formula & symmetry & system & theory & remark & result \\
\hline
amorphous AlOF & - & reaction Al(CO)2* + 3 F* → Al vacancy + AlF3(CO)2(g) at a top Al atom (originally bonded to 4 F and 2 O), in a rebuilt form of the surface, 1.39 nm² cell & r2SCAN+rVV10 & not checked against measurements; a state may be metastable; one site of one small amorphous model & desorption energy (E$_{des}$) of the etch product 3.60 eV \\
amorphous In-Ga-Zn oxide (In:Ga:Zn = 3:1:2) & - & Zn atom (bonded to 3 O and 1 H; to 4 O without the defect; 1.79 Å from the defect) at an O vacancy holding one H (charge -1; as H on metal; the missing O was bonded to 1 In, 1 Ga and 2 Zn; nearest metals Zn at 1.9 Å, Ga at 1.9 Å, Zn at 2.4 Å, In at 3.2 Å and Ga at 3.4 Å) & r2SCAN meta-GGA & such values missed their lab check; a learned potential made the glass; it may ionize in a larger cell; metals trap two of the electrons, and in HSE06 such forms are almost never as stable as charge +1 & ⁶⁷Zn C_Q -17.5 MHz; quadrupole asymmetry parameter η 0.54 \\
solid Zn(C12H27N2Si)(Et) (C12H27N2Si has SMILES CC(C)(C)[N-][Si](C)(C)CN1CCCCC1) & - & molecular crystal, space group P-1, 2 formula units per primitive cell & rev-vdW-DF2 & this method missed its lab check on differences between like compounds; this functional's sublimation energies depend on the pseudopotentials & ΔE$_{sub}$ (static, no vibrations) 119.3 kJ/mol; latent heat of sublimation at 298 K, estimated by subtracting 2RT from the static energy 114.3 kJ/mol; rigid-molecule static sublimation energy (in-crystal molecular geometry) 122.7 kJ/mol; single-molecule energy change on optimisation in vacuo from the solid-state geometry -3.4 kJ/mol \\
reaction of 4 IrF$_{6}$(g) with 11 SiH$_{3}$CH$_{3}$(g) to give Ir$_{4}$Si$_{5}$(s), 6 SiF$_{4}$(g), 11 H$_{2}$(g) and 11 CH$_{4}$(g) & - & - & optB88-vdW//rev-vdW-DF2 & this method missed its lab check, putting depositions too far uphill & electronic energy of reaction -63.38 eV; free energy change of the reaction at 200 °C, 1 bar of each gas -69.16 eV; free energy change of the reaction at 300 °C, 1 bar of each gas -70.39 eV; free energy change of the reaction at 400 °C, 1 bar of each gas -71.63 eV \\
amorphous SiO2 with 4.1 OH per nm² & - & O atom (bonded to Mo) of intact adsorbed MoOCl4, coverage 0.69 per nm² & r2SCAN on r2SCAN+rVV10 geometries & one small patch, and a learned potential made the glass; the surface is metastable, as it has a lower form & Q$_{Bader}$ of O (ground state) -0.65 e; q$_{Bader}$(O) with the core hole (hole charge included) -0.45 e; adsorbate Bader electron gain in the core-hole state (overstates charge transfer) 0.11 \\
diamond cubic Si & Fd$\bar{3}$m & substitutional Ir, charge 0, spin 1/2, about C3v symmetry, nucleus: Si with 4 Si at 2.35 to 2.36 Å, 6.01 Å from the atom with the most spin, mean of 3 alike & HSE06 hybrid DFT & the isotropic part lacks core polarization & isotropic hyperfine constant a(²⁹Si) -15.8 MHz; b(²⁹Si) (A∥ = a + 2b) -2.17 MHz \\
gaseous ZnCl2(PH3)⁻ & - & doublet, in loosely held pieces, anion of: dichloro(phosphine)zinc & ωB97X-D3(BJ) & - & vibrational zero-point energy 0.742 eV; smallest harmonic wavenumber 17 cm-1; max. harmonic vib. freq. 2488 cm-1 \\
first intermediate in the aqueous cleavage of the Ge-Si bond of GeH(OH)2-SiH3 (a cluster model of SiGe) by F⁻ & - & 3 further explicit waters, etchant at 1 mol/L, associative path; at this point: adduct & ωB97M-V/SMD//B3LYP-D4 & - & Wiberg index of the scissile Ge–Si bond to the leaving group 0.94; intrinsic atomic orbital (IAO) charge on the Ge center 1.03 e; IAO charge q(Si) of the leaving atom 0.40 e; new-bond Ge–F Wiberg index 0.29 \\
SiHF$_{3}$* → SiHF$_{2}$* + F* on the Si-terminated C54-TiSi$_{2}$(111) surface & - & - & harmonic transition-state theory on rev-vdW-DF2 & this method missed its lab check on barriers; a pose with a barely broken bond is lower; a lower path, on which other bonds change too, may exist & log10 of the forward rate constant in s⁻¹ at 200 °C 0.2; log10 of the forward rate constant in s⁻¹ at 300 °C 2.3; log10 of the forward rate constant in s⁻¹ at 400 °C 3.7 \\
gas-phase reaction BiH2(CF3) → BiH2 + CF3 & - & - & ωB97M(2)//PBE0-D3(BJ) & not checked against measurements & DH_298 (bond dissociation enthalpy) 206.1 kJ/mol \\
TaMoN (tantalum molybdenum nitride) & P4/nmm & r2SCAN structure & PBEsol + Boltzmann transport with a constant mean free path & not checked against measurements; the lattice has imaginary phonons at 295 K in one or more functionals & three-axis-averaged transverse orbital Δρ/ρ(0) at Bℓ = 100 T nm (ℓ the mean free path) 1.3 %; three-axis-averaged transverse orbital Δρ/ρ(0) at Bℓ = 1000 T nm (ℓ the mean free path) 36 %; longitudinal Lorentz-force magnetoresistance Δρ/ρ$_{0}$ (three-axis mean, B × mean free path = 100 T nm) 0.58 %; longitudinal Lorentz-force magnetoresistance Δρ/ρ$_{0}$ (three-axis mean, B × mean free path = 1000 T nm) 5.8 % \\
an adatom of Cr on free-standing monolayer 2H-MoTe2 & - & - & HSE06 hybrid DFT & the same atoms are lower as another defect; such sites, shapes and spins missed their lab check & net spin polarization N_↑ − N_↓ in the +1 charge state 5 μB; minimum Cr–Te distance for defect charge +1 2.76 Å; height of chromium above the surface atomic plane of the 2D layer (charge state +1) 1.78 Å; Bader partial charge on the Cr atom, cell charge +1 0.71 e; minimum Cr–Te distance for defect charge 0 2.78 Å; height of chromium above the surface atomic plane of the 2D layer (charge state 0) 1.83 Å \\